HSE06 predicts that BaPuCl4 in C2/c has a calculated bandgap of 1.49 eV.